Simulation summary

Formula; Symmetry; System; measured; Method; Remark; Result
cubic Ag4InBi; F-43m; substitutional Mg on the In site, 1-in-4 replacement; -; r2SCAN+D3(BJ); doubtful: it includes the strain energy of another functional's geometry; substitution energy -0.26 eV
MoPt9Cu2; P4/mmm; neutral Pt vacancy (site 1 of 4), 48-atom cell; -; r2SCAN meta-GGA; -; density of states within about 0.4 eV of the Fermi level 0.924 states/eV per atom
hexagonal Ru5Pt(11-20) surface; P-6m2; 6.8 Å slab; -; PET-OMAD-S (machine-learned potential); -; surface energy 3.34 J/m2
tetragonal Li2BaSiTe4(1 0 0) surface; I-42m; 11.2 Å slab; -; HSE06 hybrid DFT; -; electron affinity 3.98 eV
LaGa2Si2; P-3m1; -; -; HSE06 hybrid DFT; -; density of states within about 0.2 eV of the Fermi level 0.312 states/eV per atom
rhombohedral KTaO3 (potassium tantalate); R-3; (11-20)-oriented surface, 10.9 Å slab; bulk KTaO3 (perovskite, cubic, Pm-3m): band gap 3.65 eV (77 K, second of two analyses, Faraday effect); HSE06 hybrid DFT; -; theoretical band gap 6.01 eV
orthorhombic LaTi7Ni4; Imm2; far configuration; -; optPBE-vdW; doubtful: it includes the strain energy of another functional's geometry; interaction energy of the pair (negative for attraction) -0.310 eV
monoclinic K2NaLiPbO4; Cm; -; -; HSE06 hybrid DFT; -; volume 15.2 Å³/atom
CaGeO3 perovskite; Pnma; (100) surface, 5.3 Å film; -; DFT (PBEsol); -; electron affinity 2.87 eV
monoclinic Zr2TiS6; C2/m; nanosheet, 2-layer-thick film; -; PET-MAD-S 1.6+D3(BJ) (machine-learned potential); -; cleavage energy 0.42 J/m2
orthorhombic IrF4 (iridium tetrafluoride); Fdd2; (1 0 0)-oriented surface, 9.4 Å slab; -; DFT (PBEsol); doubtful; surface energy 0.58 J/m2
tetragonal Mg3Y4Ir; P4/mmm; neutral Ir vacancy, 32-atom supercell, elemental reference states; -; PET-MAD-S 1.6 (machine-learned potential); -; formation energy 2.04 eV
Ca2Pd3Sb2; C2/m; (100) surface, 14.9 Å film; -; r2SCAN+SOC; doubtful: it includes the strain energy of another functional's geometry; surface energy 0.76 J/m2
monoclinic RbLiZnO2; C2/m; -; -; TM; -; "theoretical widest gap near the Fermi level 2.197 eV; theoretical gap between filled and empty levels 2.197 eV"
tetragonal YPd4Sb2(0 0 1) surface; P42/mnm; 6.5 Å slab; -; r2SCAN meta-GGA; -; "mean distance to the nearest neighbour 2.701 Å; distance between the film's outermost nuclei 4.491 Å; shortest distance between two atoms 2.582 Å"
orthorhombic TaRh(1 0 0) surface; Pmma; 20.4 Å slab; -; PBEsol+SOC; -; work function 4.54 eV
tetragonal V7Pt; I4/mmm; substitutional W on the vanadium site (next to 4 Pt and 10 V), 1-in-28 replacement; -; BEEF-vdW; -; density of states within about 0.4 eV of the Fermi level 0.928 states/eV per atom
tetragonal V7Rh; I4/mmm; substitutional Mo on the vanadium site (next to 1 Rh and 13 V), 1-in-28 replacement; -; HSE06 hybrid DFT; -; density of states within about 0.4 eV of the Fermi level 0.686 states/eV per atom
rhombohedral Sr2CuGa; R3m; -; -; DFT (PBEsol); -; density of states within about 0.4 eV of the Fermi level 0.815 states/eV per atom
epsilon-FeSi-type nickel monosilicide; -; substitutional Rh on the Si site, 1-in-16 replacement; -; SCAN+rVV10; doubtful: it includes the strain energy of another functional's geometry; substitution energy -1.90 eV
Mn6B2Si; Immm; Ni substituting for Mn (3-fold site), 1 in 24; -; SOGGA; doubtful; "density of states within about 0.4 eV of the Fermi level 1.067 states/eV per atom; spin polarisation near the Fermi level 1.98 %; largest spin moment on one atom 1.066 μB"
Pd2CuAl; I4/mmm; -; -; DFT (PBEsol); -; "elastic constant C13 166.7 GPa; elastic constant C33 207.8 GPa; elastic constant C44 102.1 GPa; Poisson's ratio (Hill average) 0.345; longitudinal speed of sound in a polycrystal 5.331 km/s; transverse speed of sound in a polycrystal 2.595 km/s"
tetragonal Zr2InAl; I-4m2; substitutional vanadium on the Zr site (site 1 of 2), 1-in-18 replacement; -; DFT (PBEsol); -; substitution energy 1.24 eV
monoclinic SnSi6; C2/m; neutral Si vacancy (site 2 of 6), 42-atom simulation cell; -; TASK; doubtful: the moment doesn't fit the electron count, so bands are partly filled on this k-mesh; "net spin moment of the cell 0.665 μB; largest spin moment on one atom 0.175 μB"